DFT results

| compound | symmetry | theory | result |
|---|---|---|---|
| SnLa4S3 | No. 139 | r²SCAN+rVV10 | total DOS at the Fermi energy calculated with SOC 0.39 per eV per atom |
| Fe4Be3Si3O12Se | No. 3 | r²SCAN+U | formation enthalpy -2.5 eV atom⁻¹ |
| InLi3Br6 | No. 15 | r²SCAN+rVV10 | formation enthalpy -1.4 eV atom⁻¹ |
| AgTl2CsCl4 | No. 63 | r²SCAN+rVV10 | occupied Ag 4d band centre relative to the VBM -2.22 eV; Cl 3p PDOS per atom integrated over occupied states 5.6; occupied Cl 3p band centre relative to the VBM -2.29 eV |
| Al2Zn3SeS5 | No. 146 | DFT-r2SCAN | n-type DOS effective mass 0.24 m₀; effective density of states for electrons at T = 300 K 2.9e+18 cm^-3; energy separation between the two lowest conduction bands 0.82 eV; mh* 1.4 m₀; density-of-states mass md* for holes 4.1 m₀; effective density of states in the valence band at 300 K 2.1e+20 cm^-3 |
| B1 KBr | - | r²SCAN + SOC | spin-orbit split-off energy 0.49 eV; valence-band spin splitting 0.00 meV; α (VB spin splitting) 0.00 eV Å; conduction band spin-splitting energy 0.00 meV; linear spin-splitting coefficient of the conduction band 0.00 eV Å |
| CuSbTeO6 | No. 163 | DFT-r2SCAN | total DOS at the Fermi energy calculated with SOC 0.22 per eV per atom |
| InRuCo2C | No. 123 | DFT-r2SCAN | magnetic moment 0.0 μ_B/atom |